Computed values

r²SCAN+rVV10 predicts that KLaTe₂(0001) (R-3m) deposited on SiO₂(10-10) (P3₂21) has a shortest film–substrate distance of 2.60 Å.